First-principles data

Compound  Symmetry  Functional  Result
β-BiI  C2/m, no. 12  r2SCAN+rVV10  hole mass (at 2° from a) 0.52 m_e; hole mass (along b) 0.55 m_e; hole mass (at 2° from the normal to the ab plane) 10 m_e
strontium gold germanide SrAuGe  Pmmm, no. 47  r²SCAN  mean Bader basin volume (Sr) 19.3 Å³; mean Bader basin volume (Au) 30.5 Å³; mean Bader basin volume (Ge) 25.9 Å³
Sc5MgAg6  Immm  r²SCAN  permittivity at 633 nm (ε1) -2.7; permittivity at 633 nm (ε2) 8.0
Pb3FeF9·H2O  P-1  r2SCAN+U  mean spins with what they induce (Fe) 5 μB
Mn3In2Sb3O14  C2/m, no. 12  r2SCAN+U shifted to the HSE06 gap  refractive index at long wavelengths 2.00; electronic permittivity 4.01; refractive index at 589 nm 2.05; birefringence at long wavelengths 0.066; birefringence at 589 nm 0.069; onset of direct absorption at 1 per μm 2.91 eV
calcium titanium oxide Ca3Ti5O12  C2/c, no. 15  r2SCAN+U  electrons per atom (filled shells, Ti 3d) 2.1; band centre from the valence band top (filled shells, Ti 3d) -4.76 eV; electrons per atom (filled shells, O 2p) 5.0; band centre from the valence band top (filled shells, O 2p) -4.75 eV
intermetallic Sc5Ir  C2/m, no. 12  r²SCAN  volume 22.2 Å³/atom
Be2SiO4  R-3  r²SCAN  hole mass (in the ab plane) 3.4 m_e; hole mass (along c) 4.4 m_e
intermetallic Ti2Pd3Pt3  P63/mmc, no. 194  r²SCAN  resistivity times mean free path along worst axis 45.0 ×10⁻¹⁶ Ω m²
C10H4Cl2N4S4  P21/c, no. 14  HSE  calculated band gap 2.02 eV
K2MoOCl5  Pnma, no. 62  r2SCAN+U+rVV10  mean spins with what they induce (Mo) 1 μB
silver titanium telluride AgTi3Te6  R-3, no. 148  r2SCAN+rVV10  mean Bader charge (Ag) 0.24 e; mean Bader charge (Ti) 1.47 e; mean Bader charge (Te) -0.78 e
CeAuSn  P63mc  r²SCAN  elastic constant (C11) 148 GPa; elastic constant (C12) 68.9 GPa; elastic constant (C13) 49.8 GPa; elastic constant (C33) 89.7 GPa; elastic constant (C44) 53.0 GPa
SrFe3O(PO4)3  P21/m, no. 11  r2SCAN+U  mean Bader charge (Sr) 1.70 e; mean Bader charge (Fe) 2.01 e; mean Bader charge (P) 3.89 e; mean Bader charge (O) -1.49 e
intermetallic TiMn4Al3  P4/mmm, no. 123  r²SCAN  mean Bader charge (Ti) 1.07 e; mean Bader charge (Mn) -0.63 e; mean Bader charge (Al) 0.49 e
Pb2O3  Pmn21  r²SCAN  mean Bader basin volume (Pb) 17.3 Å³; mean Bader basin volume (O) 12.9 Å³